Compound & System & Functional & Remark & Computed center of gravity of the minority-spin in-gap impurity band relative to the valence-band maximum [eV] & Computed bottom of the in-gap minority-spin impurity band, measured from the valence band maximum [eV] & Computed in-gap IB maximum, E_max − Ev (minority spin) [eV] & Occupancy of the minority-spin in-gap impurity band [%] & W contribution to the minority-spin impurity band in the band gap [%] & Degree of localisation of the minority-spin in-gap impurity band on the atoms neighbouring W [%] \\
\hline
MgZnO2 (Pmc21) with 6.25% of the Mg sites occupied by W (1.3×10²¹ cm⁻³) & ordered (non-random) alloy, ordered array of neutral dopants, undoped-host r2SCAN cell, site point group Cs, SOC off & r2SCAN & not checked against measurements; another form is close in energy, and other methods may prefer it & 2.65 & 2.22 & 2.76 & 100 & 25 & 16 \\